First-principles data

Task: estimate the HSE06 hybrid DFT result for KLiMgTe2 (I-4m2).
Answer: calculated band gap 3.05 eV

Q: What does HSE06 hybrid DFT give for Ac4Ni5Hf4Sn3Sb2F10 (P3m1)?
A: The calculated band gap is 0.00 eV.

Task: estimate the HSE06 hybrid DFT result for CoOF (Pmn21).
Answer: calculated band gap 3.16 eV

Q: What does HSE06 hybrid DFT give for GaV2O6 (Cm)?
A: The calculated band gap is 3.19 eV.

Q: What does HSE06 hybrid DFT give for Nd2MgIrO6 (P21/c) (remark: 4f levels left out)?
A: The calculated band gap is 1.52 eV.

Q: What does r2SCAN meta-GGA give for SrZr2VN5 (P2_1/c)?
A: The calculated band gap is 2.19 eV.

Q: What does r2SCAN+rVV10 give for Pd5As3 (Imm2)?
A: The calculated band gap is 0.00 eV.
As measured, Pd5As3 (phase not stated) has a band gap of 0 eV (a metal, no gap).

Task: estimate the r2SCAN meta-GGA result for NbCr2AlC2 (P6_3/mmc).
Answer: calculated band gap 0.00 eV

Q: What does GW (G₀W₀@r2SCAN) give for K2Ag4CdF16 (P422)?
A: The calculated band gap is 5.49 eV.

Task: estimate the r2SCAN+rVV10 result for Sb2SiTe5 (P-3).
Answer: calculated band gap 0.00 eV

Task: estimate the r2SCAN meta-GGA result for Mn5Si3C (P63/mcm).
Answer: calculated band gap 0.00 eV

Task: estimate the HSE06 with spin-orbit coupling result for TlAgSn2Te2 (P3m1).
Answer: calculated band gap 0.19 eV

Task: estimate the HSE06 hybrid DFT result for NaScGeS4 (C2/m).
Answer: calculated band gap 2.85 eV

Q: What does HSE06 hybrid DFT give for C16TeS2 (P1)?
A: The calculated band gap is 0.07 eV.

Task: estimate the optB86b-vdW result for GeSi2Te3 (R3m).
Answer: calculated band gap 0.00 eV

Q: What does r2SCAN+rVV10 give for Y2TaS5 (P-1)?
A: The calculated band gap is 0.10 eV.